Simulation summary

Calculations on orthorhombic B6NP5 in #25 with GGA-PBEsol yield a k at 193 nm of 3.508.
Calculations on FrKAlAgCl6 in F-43m with GGA-PBEsol yield a k at 193 nm of 0.625, a mean long-wavelength refractive index of 1.868 and a signed birefringence (n_ε − n_ω) of 0.000.